β-cristobalite silica (I-42d, #122), iridium-for-silicon substitution (Ir(Si)), substituted fraction x = 1/16 by TM → net spin magnetic moment per cell 2.999 μB, maximum local spin moment 1.834 μB
SrClBr (Pm, #6), neutral chlorine vacancy (V(Cl)) (4-fold site), 24-atom supercell by WC (remark: doubtful: a missing or small moment may come from starting with too little spin, or none) → net spin magnetic moment per cell 0.000 μB, maximum local spin moment 0.000 μB
NaTl3Br4 (Cmmm), Te substituting for Br (next to 2 Na and 4 Tl), 25% Te by HSE06 hybrid DFT (remark: doubtful) → net spin magnetic moment per cell 0.167 μB, maximum local spin moment 0.083 μB
CrTiHfN₃ (P3m1, #156), neutral hafnium vacancy (V(Hf)), 24-atom supercell by vdW-DF2 (remark: not the ground state; doubtful) → net spin magnetic moment per cell 9.982 μB
BaMgBiF (P4/nmm, #129), silver-for-magnesium substitution (Ag(Mg)), substituted fraction x = 1/8 by HSE06 hybrid DFT (remark: doubtful) → net spin magnetic moment per cell 1 μB
CsCaMnCl₆ (C2, #5), oxygen-for-chlorine substitution (O(Cl)) (site 1 of 3), substituted fraction x = 1/18 by EV93 → net spin magnetic moment per cell 11 μB, maximum local spin moment 3.747 μB
wurtzite beryllium oxide, phosphorus-for-oxygen substitution (P(O)), with 6.25% phosphorus by DFT-LDA → net spin magnetic moment per cell 1 μB, maximum local spin moment 0.232 μB
NiTeO₂ (P1, #1), gold-for-nickel substitution (Au(Ni)) (4-fold site), substituted fraction x = 1/8 by DFT (PBEsol) → net spin magnetic moment per cell 1 μB, maximum local spin moment 1.244 μB
Mg6MnO8 (Fm-3m), neutral O vacancy (5-fold site), 30-atom cell by DFT-LDA → net spin magnetic moment per cell 5.998 μB, maximum local spin moment 2.990 μB
Si₂CN₄ (Aea2, #41), rhodium-for-silicon substitution (Rh(Si)), with 25% rhodium by r2SCAN meta-GGA → net spin magnetic moment per cell 1 μB, maximum local spin moment 0.439 μB
K₂NaCoN₆O₁₂ (Fm-3, #202), neutral antisite cobalt on the nitrogen sublattice (Co(N)), 44-atom supercell by SCAN+rVV10 → net spin magnetic moment per cell 1.998 μB, maximum local spin moment 1.521 μB
PdNiF₆ (R-3, #148), cobalt-for-nickel substitution (Co(Ni)), substituted fraction x = 1/4 by r2SCAN meta-GGA → net spin magnetic moment per cell 9 μB, maximum local spin moment 2.750 μB
VS₂N₃Br₂ (P-1, #2), neutral antisite sulfur on the nitrogen sublattice (S(N)) (site 2 of 3), 32-atom supercell by r²SCAN+D3(BJ) → net spin magnetic moment per cell 1 μB
plutonium(III) oxysulfide (P-3m1, #164), phosphorus-for-sulfur substitution (P(S)), substituted fraction x = 1/6 by DFT (PBEsol) → net spin magnetic moment per cell 59 μB, maximum local spin moment 4.181 μB
CoPt₆In (Pmmm, #47), ruthenium-for-cobalt substitution (Ru(Co)), substituted fraction x = 1/4 by DFT (PBEsol) (remark: doubtful) → net spin magnetic moment per cell 2.883 μB
delafossite copper gallium oxide, phosphorus-for-copper substitution (P(Cu)), with 14.3% phosphorus by N12 (remark: doubtful: the moment doesn't fit the electron count, so bands are partly filled on this k-mesh) → net spin magnetic moment per cell 1.37 μB, maximum local spin moment 0.262 μB
ε-InSe (P-6m2), Sr substituting for In (site 2 of 2), 1 in 16 by r²SCAN+D3(BJ) → net spin magnetic moment per cell 1 μB, maximum local spin moment 0.158 μB
CoPdNi₂ (P-6m2, #187), iron-for-palladium substitution (Fe(Pd)), substituted fraction x = 1/9 by DFT (PBEsol) (remark: doubtful) → net spin magnetic moment per cell 32.93 μB
MgZn2O3 (P21/m), Li substituting for Zn (site 2 of 2), 1 in 8 by r2SCAN meta-GGA → net spin magnetic moment per cell 0.989 μB, maximum local spin moment 0.106 μB
CaPb₂Br₆, neutral antisite lead on the bromine sublattice (Pb(Br)) (next to 3 Pb) in a sheet, 27-atom supercell by r²SCAN+rVV10 → net spin magnetic moment per cell 1 μB, maximum local spin moment 0.332 μB
BaLa4FeCu4O13 (P4/m), neutral Cu-on-La antisite, 46-atom cell by DFT (PBEsol) (remark: doubtful) → net spin magnetic moment per cell 6.819 μB
lead diselenide (I4/mcm, #140), manganese-for-lead substitution (Mn(Pb)), substituted fraction x = 1/8 by rMS-RPBEl → net spin magnetic moment per cell 5 μB, maximum local spin moment 4.461 μB
ordered Mg₀.₇₅Zn₀.₂₅O (Cm, #8), gold-for-magnesium substitution (Au(Mg)) (site 1 of 3), substituted fraction x = 1/12 by r²SCAN+D3(BJ) → net spin magnetic moment per cell 1 μB, maximum local spin moment 0.374 μB
Rb4CdZnSn2 (C2/m), Cu substituting for Zn, 1 in 4 by DFT (PBEsol) (remark: doubtful: the moment doesn't fit the electron count, so bands are partly filled on this k-mesh) → net spin magnetic moment per cell 0.750 μB, maximum local spin moment 0.088 μB